Simulation summary

formula & space group & case & functional & work of adhesion to sapphire(0001) by a learned potential, on a structure that it relaxed and DFT didn't [J/m²] & wetting ratio with sapphire(0001) by a learned potential, on a structure that it relaxed and DFT didn't & energy of the interface with sapphire(0001) by a learned potential, on a structure that it relaxed and DFT didn't [J/m²] \\
\hline
Ti3P & P42/n & partner: sapphire(0001) & a learned potential, on a structure that it relaxed and DFT didn't & 1.62 & 0.35 & 2.67 \\